Simulation summary

## Pt2 S1 Se2 Te1 in P3m1, two-dimensional crystal, 3L
PBE+D3(BJ) results
electronic density of states near the Fermi level (within about 0.2 eV): 0.246 states/eV per atom

## Al1 Sc2 in P63/mmc
DFT-LDA results
electronic density of states near the Fermi level (within about 0.2 eV): 1.365 states/eV per atom

## Hf1 Ni1, thin (001)-oriented layer, with a thickness of about 8 Å
PBEsol+SOC results
electronic density of states near the Fermi level (within about 0.2 eV): 0.847 states/eV per atom

## Al2 Mg1, thin (11-20)-oriented layer, parent-cubic {110} orientation, with a thickness of about 7 Å
DFT (PBE) results
remark: doubtful
electronic density of states near the Fermi level (within about 0.2 eV): 0.535 states/eV per atom

## Ti2PtNiSi2 in P21/m, (010) surface, 5.6 Å film
DFT (PBE) results
electronic density of states near the Fermi level (within about 0.2 eV): 0.972 states/eV per atom

## As2 Fe2 Sr1 in I4/mmm
DFT-LDA results
remark: doubtful
electronic density of states near the Fermi level (within about 0.2 eV): 0.632 states/eV per atom

## L10 NiCu
PW91 results
remark: doubtful
electronic density of states near the Fermi level (within about 0.2 eV): 1.118 states/eV per atom

## Mn1 Si2 W1 in Amm2, (010)-oriented surface, film thickness 9.0 Å
DFT (PBEsol) results
remark: doubtful
electronic density of states near the Fermi level (within about 0.2 eV): 1.030 states/eV per atom

## IrInBi in F-43m, (110) surface, 11.4 Å film
DFT (PBE) results
electronic density of states near the Fermi level (within about 0.2 eV): 0.541 states/eV per atom

## C1 Co2 Se1 in Pmn21, (100)-oriented surface, film thickness 7.0 Å
PW91 results
electronic density of states near the Fermi level (within about 0.2 eV): 0.563 states/eV per atom

## Pd1 Sn4 in Ccce, (110)-oriented surface, film thickness 11.2 Å
DFT (r2SCAN) results
electronic density of states near the Fermi level (within about 0.2 eV): 0.370 states/eV per atom

## Al2 Ti1 in Cmmm
DFT (PBEsol) results
electronic density of states near the Fermi level (within about 0.2 eV): 0.431 states/eV per atom

## Bi1 In1 in P63/mmc, (10-10)-oriented surface, film thickness 10.8 Å
PBE+D3(BJ) results
electronic density of states near the Fermi level (within about 0.2 eV): 0.619 states/eV per atom

## La4BiSb in I4mm, (100) surface, 7.0 Å film
DFT (PBE) results
electronic density of states near the Fermi level (within about 0.2 eV): 1.463 states/eV per atom

## Al4 Ta1 Ti1 in Amm2
DFT (r2SCAN) results
electronic density of states near the Fermi level (within about 0.2 eV): 0.369 states/eV per atom

## PdAs2 in Pa-3, (001) surface, 9.1 Å film
DFT (r2SCAN) results
electronic density of states near the Fermi level (within about 0.2 eV): 0.426 states/eV per atom

## Al3 Ir1 in Pm-3m
DFT (PBEsol) results
electronic density of states near the Fermi level (within about 0.2 eV): 0.268 states/eV per atom
Fermi velocity averaged over the Fermi surface: 9.436 10⁵ m/s

## silver subfluoride (Ag2F) in P-3m1
DFT (PBEsol) results
electronic density of states near the Fermi level (within about 0.2 eV): 0.124 states/eV per atom

## hexagonal close-packed Ti, (0001)-oriented surface, film thickness 16.2 Å
DFT (r2SCAN) results
electronic density of states near the Fermi level (within about 0.2 eV): 1.276 states/eV per atom

## Co2 Si2 Ta1 Ti1 in Pmn21, (100)-oriented surface, film thickness 3.6 Å
DFT (PBE) results
electronic density of states near the Fermi level (within about 0.2 eV): 0.940 states/eV per atom

## ordered Hf0.75Zr0.25N in Imm2
DFT (PBE) results
electronic density of states near the Fermi level (within about 0.2 eV): 0.252 states/eV per atom

## N2 Ta1 V1 in Imm2, (100)-oriented surface, film thickness 7.1 Å
DFT (PBEsol) results
electronic density of states near the Fermi level (within about 0.2 eV): 0.677 states/eV per atom

## alpha-AuSe in C2/m
PBE+D3 results
electronic density of states near the Fermi level (within about 0.2 eV): 0.186 states/eV per atom

## CoAl in Pmmn, (100) surface, 6.7 Å film
DFT (PBE) results
electronic density of states near the Fermi level (within about 0.2 eV): 1.224 states/eV per atom
near-E_F spin polarization: -42.14 %
highest spin moment of any atom: 1.259 μB

## Ag1 Cu3 Pt1 in R3m, (11-20)-oriented surface, film thickness 4.1 Å
DFT (r2SCAN) results
electronic density of states near the Fermi level (within about 0.2 eV): 0.612 states/eV per atom

## Heusler VMn2Al in Fm-3m, (110)-oriented surface, film thickness 8.1 Å
DFT (PBE) results
remark: doubtful
electronic density of states near the Fermi level (within about 0.2 eV): 0.881 states/eV per atom
near-E_F spin polarization: -34.62 %
highest spin moment of any atom: 2.451 μB

## W3GeSi5 in Fmm2, (100) surface, 6.8 Å film
DFT (PBEsol) results
electronic density of states near the Fermi level (within about 0.2 eV): 0.710 states/eV per atom

## hexagonal ReB2 in P63/mmc, (10-10)-oriented surface, film thickness 5.0 Å
DFT (PBE) results
electronic density of states near the Fermi level (within about 0.2 eV): 0.326 states/eV per atom

## VCoCu in I4mm
DFT (PBE) results
remark: doubtful
electronic density of states near the Fermi level (within about 0.2 eV): 0.607 states/eV per atom
near-E_F spin polarization: 15.38 %

## Co1 Mo1, thin (101)-oriented layer, thickness ≈ 8 Å, indexed as {111} in the underlying cubic cell, Ni substituted for the outermost Co
DFT (PBEsol) results
electronic density of states near the Fermi level (within about 0.2 eV): 0.897 states/eV per atom

## C1 Si3 Sn2 in Imm2, (010)-oriented surface, film thickness 5.9 Å
rSCAN results
electronic density of states near the Fermi level (within about 0.2 eV): 0.716 states/eV per atom

## CoNiGeSi in Pmm2, (110) surface, 8.9 Å film
DFT (r2SCAN) results
electronic density of states near the Fermi level (within about 0.2 eV): 0.588 states/eV per atom